Calculated properties

Ca4LuO(BO3)3 in No. 8 by DFT (r2SCAN) → net magnetic moment μ 0.00 μB per atom
V3Te2(0 0 1) surface in No. 139 by r²SCAN+rVV10 → surface energy 0.23 J/m^2
YCu6Al6 in Immm by DFT (r2SCAN) → √⟨v_F²⟩ 8.22 10⁵ m/s
Ta2Sb4O11(0 0 1) surface in No. 2 by DFT (r2SCAN) → semilocal IP 4.96 eV, semilocal EA 1.83 eV
zinc blende ZnSe in No. 216, face: (2 1 0) by r²SCAN+rVV10 → ⟨γ⟩_Wulff 0.56 J/m^2, Wulff area ratio A_{hkl}/A_total for the dominant form 98 %, Wulff shape flatness 1, elongation of the equilibrium morphology 1, sphericity (Wulff construction) 0.91, energy of formation for a particle 5 nanometres in size -0.725 eV atom⁻¹; vs expt.: surface energy = 0.6 J/m² ((110) face, fracture energy, fracture experiments)
Nb3Al3C in No. 227 by DFT (r2SCAN) → volume 14.7 Å3/atom
Ca7Mg24CrO32 in C2/m by r²SCAN0 → calculated bandgap 4.03 eV
K4Hf5O12 in No. 164 by r²SCAN+rVV10 → ρ 6.91 g/cc, energy above the lowest-energy combination of other phases -22 meV/atom, cohesive energy 6.68 eV atom⁻¹
olivine Mg2SiO4 by hybrid DFT (HSE06) → calculated bandgap 6.73 eV; vs expt.: optical gap = 7.5 eV (forsterite, single crystal, onset of absorption, possibly excitonic, band gap may be higher, optical transmission)
ZrGe7Si16S48 in C2 by r²SCANh → enthalpy of formation -0.64 eV atom⁻¹
Ba2CrNbO6 in No. 194 by r²SCAN, with PBEsol+U's ε∞ → static dielectric constant 32.3
HgZn3Te4(1 0 0) surface in No. 31 by r²SCAN+rVV10 → surface energy 0.34 J/m^2
Li24CuNb7O28 in P1 by DFT (r2SCAN) → net magnetic moment μ 0.00 μB per atom
NaGdSe2(10-14) surface in No. 166 by DFT (r2SCAN) → ionization potential (IP) 5.27 eV
As2Te2Se in R-3m by r²SCAN+rVV10 → elastic shear modulus 23 GPa, Young modulus 57 GPa
InGeS3 in No. 162 by HSE06+D3 → volume 21.4 Å3/atom
BaYCuFeO5 in P4mm, (101) surface by DFT (r2SCAN) → surface energy 1.07 J/m^2
Cs2SiB4O9 in No. 5, gap: G0W0 by G0W0 from r²SCAN → calculated minimum direct G0W0 band gap without excitonic effects 8.02 eV
CsAuSnTe3 in No. 12 by r²SCAN+rVV10 → enthalpy of formation -0.50 eV atom⁻¹
Sc2SiO5 in C2/c by hybrid DFT (HSE06) → calculated smallest valence-to-conduction band separation at the same k-point 6.62 eV, ρ 3.41 g/cc, energy above the lowest-energy combination of other phases -7 meV/atom; vs expt.: Sc2SiO5 (monoclinic C2/c): density = 3.52 g/cm³ (single crystal)
ZrSi2-type TiGe2(0 4 1) surface by DFT (r2SCAN) → E_vac − E_F 4.69 eV
Zr16NiAs15 in No. 229 by DFT (r2SCAN) → B_0 125 GPa
Th3Si2 in P4/mbm, (110) surface by DFT (r2SCAN) → E_vac − E_F 2.96 eV
Sr17Cu18AgP18 in C2, (20-1) surface by DFT (r2SCAN) → surface energy 0.96 J/m^2
Sc4BiS2(1 3 1) surface in No. 63 by DFT (r2SCAN) → E_vac − E_F 3.42 eV
Nb6FeRh in No. 200 by r²SCAN+rVV10 → volume 16.7 Å3/atom
HfMo2O8 in C2/m by optB86b-vdW → net magnetic moment μ 0.00 μB per atom
As4Se3 in No. 166 by r²SCAN+rVV10 → elastic shear modulus 25 GPa, Young modulus 62 GPa
Cu5Sn2Te7 in No. 5 by r²SCAN+rVV10 → volume 27.6 Å3/atom
LaTa7O19 in No. 188 by DFT (r2SCAN) → ρ 8.40 g/cc, energy above the lowest-energy combination of other phases -14 meV/atom, cohesive energy 7.42 eV atom⁻¹
Sc5Zr5Ga6(1 2 0) surface in No. 38 by DFT (r2SCAN) → E_vac − E_F 3.48 eV
Ag2MgSnSe4 in I-42m by DD-r²SCANH with spin-orbit coupling → DD-r²SCANH E_g(min. direct) − E_g(fundamental) 0.00 eV